{"formula": "HfTiIrAl8", "sg": "I4/mmm", "xc": "PBEsol+D3(BJ)-ATM", "atomic volume [Å3/atom]": 15.9}
{"formula": "MgCuPI", "sg": "Pmm2", "xc": "r²SCAN", "D(E) averaged from about 0.4 eV below to about 0.4 eV above EF [states/eV per atom]": 0.460}
{"formula": "LaIr₂GeP", "sg": "Cmme", "case": "Si-for-Ge substitution (Si_Ge), 1 in 6", "xc": "HSE", "D(E) averaged from about 0.4 eV below to about 0.4 eV above EF [states/eV per atom]": 0.354}
{"formula": "HfSi2C3", "sg": "Imm2", "case": "(100) surface, 4.8 Å film", "xc": "HLE16", "WF [eV]": 5.06}
{"formula": "Hf₂Zr₂CN(100) surface", "sg": "Cmmm", "case": "15.1 Å film", "xc": "r²SCAN+SOC", "D(E) averaged from about 0.2 eV below to about 0.2 eV above EF [states/eV per atom]": 0.568}
{"formula": "TiPt₆Ga", "sg": "P4/mmm", "case": "neutral antisite Ga on the Pt sublattice (Ga_Pt) (next to 2 Ga, 8 Pt and 2 Ti), 32-atom cell", "xc": "GGA-PBEsol", "D(E) averaged from about 0.4 eV below to about 0.4 eV above EF [states/eV per atom]": 0.360}
{"formula": "SnGe₅SeTe₅", "sg": "P1", "case": "Cu-for-Sn substitution (Cu_Sn), 1 in 4", "xc": "GGA-PBEsol", "lattice parameter a [angstrom]": 4.122, "lattice parameter b [angstrom]": 7.230, "lattice constant c [angstrom]": 11.30, "per-atom volume change ΔV/V0 [%]": -1.349}
{"formula": "Sc2In3AlN6", "sg": "P2/m", "case": "P substituting for N (next to 2 Al, 3 In and 1 Sc), 1 in 12", "xc": "HSE", "remark": "doubtful: it includes the strain energy of another functional's geometry", "substitutional energy [eV]": 2.21}
{"formula": "BaZnAl₂(112̄0) surface", "sg": "R3̄m", "case": "4.3 Å film", "xc": "PET-MAD-S 1.6 (machine-learned potential)", "E_surf [J/m2]": 0.74}
{"formula": "Ta2NiAl3", "sg": "R-3m", "case": "Ag substituting for Ni, 1 in 4", "xc": "HSE", "D(E) averaged from about 0.4 eV below to about 0.4 eV above EF [states/eV per atom]": 0.335}
{"formula": "AgAlTeSe", "sg": "I2₁2₁2₁", "xc": "GGA-PBEsol", "polycrystalline longitudinal elastic wave velocity vl [km/s]": 3.812, "polycrystalline transverse sound velocity [km/s]": 1.773, "Debye temperature (elastic) [K]": 198.6}
{"formula": "Ti₆RuAlC₄", "sg": "P6̄m2", "case": "neutral missing C atom (v_C) (site 2 of 2), 48-atom cell", "xc": "HSE", "D(E) averaged from about 0.4 eV below to about 0.4 eV above EF [states/eV per atom]": 0.316}
{"formula": "ordered Mn₂Ga₀.₅Al₀.₅", "sg": "Cmmm", "xc": "GGA-PBEsol", "atomic volume [Å3/atom]": 11.2}
{"formula": "rock-salt indium(III) nitride", "xc": "HSE", "calculated widest gap in the density of states around EF [eV]": 0.958, "calculated energy separation between the highest filled and lowest empty states [eV]": 0.958, "observed": "InN (phase not stated): band gap 0.7 eV (298 K, low doping, approximate)"}
{"formula": "Mg₃S₂Se(100) surface", "sg": "Immm", "case": "5.6 Å film", "xc": "r²SCAN", "calculated Eg^dir [eV]": 1.110}
{"formula": "Ir₂InO₆(112̄0) surface", "sg": "P3̄1m", "case": "5.1 Å film", "xc": "r²SCAN", "remark": "doubtful", "largest local magnetic moment (spin contribution) [μB]": 0.648}
{"formula": "TiMoSiGe", "sg": "Pmm2", "case": "Bi-for-Ge substitution (Bi_Ge), 1 in 8", "xc": "r²SCAN+SOC", "remark": "doubtful: it includes the strain energy of another functional's geometry", "substitutional energy [eV]": 1.74}
{"formula": "ordered SnSe₁.₅Te₀.₅", "sg": "Pm", "case": "Ge-for-Sn substitution (Ge_Sn) (next to 5 Se and 1 Te), 1 in 8", "xc": "HSE06+D3(BJ)", "remark": "doubtful: it includes the strain energy of another functional's geometry", "substitutional energy [eV]": 0.95}
{"formula": "V₂AuS₄", "sg": "Imm2", "xc": "r²SCAN+SOC", "remark": "doubtful: it includes the strain energy of another functional's geometry", "enthalpy of formation [eV/atom]": -0.90}
{"formula": "MoVS₃Se", "sg": "Cm", "xc": "r²SCAN+D3(BJ)", "D(E) averaged from about 0.4 eV below to about 0.4 eV above EF [states/eV per atom]": 0.500}
{"formula": "BaIrAlO₆", "sg": "P312", "case": "neutral Ba self-interstitial (Baᵢ), 54-atom cell", "xc": "r²SCAN", "remark": "doubtful", "total spin magnetic moment of the cell [μB]": 13.93, "largest local magnetic moment (spin contribution) [μB]": 1.000}
{"formula": "MgAgInS₃", "sg": "Cm", "xc": "GGA-PBEsol", "Debye temperature (elastic) [K]": 231.4}
{"formula": "K₂P₃", "sg": "Fmmm", "case": "neutral P self-interstitial (Pᵢ), 30-atom cell, P-rich", "xc": "HSE", "defect formation energy [eV]": 1.15}
{"formula": "Rb₂NaIrCl₆", "sg": "P3̄m1", "xc": "r²SCAN+SOC", "enthalpy of formation [eV/atom]": -1.65}
{"formula": "ZrIrGa₂", "sg": "Cmcm", "case": "Ti-for-Zr substitution (Ti_Zr), 1 in 8", "xc": "r²SCAN", "D(E) averaged from about 0.4 eV below to about 0.4 eV above EF [states/eV per atom]": 0.434}
{"formula": "Hf₂NbGe", "sg": "P4/mmm", "case": "neutral antisite Ge on the Hf sublattice (Ge_Hf), 32-atom cell", "xc": "AM05", "D(E) averaged from about 0.4 eV below to about 0.4 eV above EF [states/eV per atom]": 0.806}
{"formula": "ordered In₀.₅Ga₀.₅Se₀.₈₇₅Te₀.₁₂₅", "sg": "P1", "case": "Zn-for-In substitution (Zn_In) (site 1 of 4), 1 in 8", "xc": "PBEsol+D3(BJ)", "calculated energy separation between the highest filled and lowest empty states [eV]": 0.000}
{"formula": "CrRu₅Si₄", "sg": "P4/mmm", "case": "neutral missing Cr atom (v_Cr), 40-atom cell", "xc": "GGA-PBEsol", "remark": "not the ground state; doubtful", "D(E) averaged from about 0.4 eV below to about 0.4 eV above EF [states/eV per atom]": 0.384}
{"formula": "MgHg₂Se₃(100) surface", "sg": "Imm2", "case": "8.6 Å film", "xc": "HSE", "mean nearest-neighbour (NN) spacing [angstrom]": 2.565, "film thickness t from the outermost nuclear positions [angstrom]": 6.929, "minimum interatomic distance [angstrom]": 2.522}
{"formula": "La2IrAg", "sg": "R-3m", "xc": "vdW-DF-cx", "Fermi-surface average of vF [10⁵ m/s]": 4.216}
{"formula": "Sr₄MoVO₈", "sg": "Cmmm", "case": "neutral missing O atom (Va_O) (next to 1 V), 28-atom cell", "xc": "GGA-PBEsol", "remark": "doubtful", "D(E) averaged from about 0.4 eV below to about 0.4 eV above EF [states/eV per atom]": 0.360, "spin polarisation near the Fermi level [%]": 6.58, "total spin magnetic moment of the cell [μB]": 1.654, "largest local magnetic moment (spin contribution) [μB]": 1.100}
{"formula": "BaIr", "sg": "P6₃/mmc", "xc": "GGA-PBEsol", "remark": "doubtful", "D(E) averaged from about 0.4 eV below to about 0.4 eV above EF [states/eV per atom]": 0.582}